Formula; Symmetry; Theory; Result
BaHgCr2O8; R-3; r²SCAN; cell volume per atom 14.4 Å³/atom
HfZn5; P-62m; r²SCAN; "Drude plasma energy ħΩ_p 3.79 eV; √⟨v_F²⟩ 5.03 ×10⁵ m/s; ρ_0λ product 20.0 ×10⁻¹⁶ Ω m²; min. plasma freq. 3.44 eV; ω_p,max 3.95 eV; resistivity × MFP along the best axis 18.0 ×10⁻¹⁶ Ω m²"
Sr3Zn2Sn3; Cmcm; r²SCAN; "solar absorptance at zero transmittance 47 %; daylight transmission at 10 nm thickness 18 %; width of the energy range where the principal components of Re ε differ in sign 0.00 eV; average imaginary part of the interband relative permittivity (800–2500 nm) 16"
Cu2ZnSiTe2S2; Fmm2; r²SCAN; "elastic constant C44 38.6 GPa; elastic constant C55 41.6 GPa; elastic constant C66 18.6 GPa"
Sc4FeGa; P-1; r²SCAN; "average QTAIM charge of Sc 1.18 e; average QTAIM charge of Fe -2.30 e; average QTAIM charge of Ga -2.41 e"
La2Rh4InSb3; P-4m2; r²SCAN; formation energy per atom -0.91 eV/atom
Ti2NiPdAu2Al2; P-4m2; r²SCAN; "unscreened free-carrier plasma energy ħω_p 4.32 eV; smallest principal Drude plasma energy ħω_p 4.19 eV; energy of the lowest plasmon mode 14.06 eV; solar absorptance at zero transmittance 48 %; daylight transmission at 10 nm thickness 31 %; width of the energy range where the principal components of Re ε differ in sign 0.00 eV"
Li3Cr3SiO8; R-3m; r2SCAN+U; "EFG tensor eigenvalue V_zz for Li 0.036 ×10²¹ V/m²; Li quadrupolar asymmetry parameter η_Q 0.35; magnitude of e²qQ/h at the Li site 0.035 MHz; highest nuclear quadrupole resonance frequency of lithium 0.018 MHz; EFG tensor eigenvalue V_zz for Cr 2.17 ×10²¹ V/m²; Cr quadrupolar asymmetry parameter η_Q 0.48"
NaTbSi2O6; P-1; r²SCAN; "B/G 1.67; longitudinal sound velocity 5.92 km/s; transverse elastic wave velocity v_t 3.42 km/s; Debye-averaged speed of sound 3.79 km/s; Debye temperature θ_D 467 K; minimum lattice thermal conductivity κ_min 1.2 W/(m K)"
TaRuRhCu; F-43m; r²SCAN; "average QTAIM charge of Ta 1.45 e; average QTAIM charge of Ru -0.68 e; average QTAIM charge of Rh -0.81 e; average QTAIM charge of Cu 0.04 e"
La3YSb2; Ibam; r2SCAN+rVV10; "Drude plasma energy ħΩ_p 1.99 eV; √⟨v_F²⟩ 2.96 ×10⁵ m/s; ρ_0λ product 41.0 ×10⁻¹⁶ Ω m²; min. plasma freq. 1.11 eV; ω_p,max 2.57 eV; resistivity × MFP along the best axis 26.6 ×10⁻¹⁶ Ω m²"
wurtzite-stannite Ag2HgSnS4; -; r2SCAN+rVV10; "m_e* along a 0.094 mₑ; electron effective mass along c 0.098 mₑ; electron effective mass along [010] 0.11 mₑ"
LiTl2NpCl6; P21/c; r2SCAN+U; m(Np) 3.69 μ_B
SrGe(BO3)2; R-3; r2SCAN+SOC; r2SCAN band gap with spin-orbit coupling 5.31 eV
Sr8Ir2In; C2/m; r²SCAN; magnetic moment 0.07 μB per atom
MgFeF4; P-1; r2SCAN+U; Θ_CW -11 K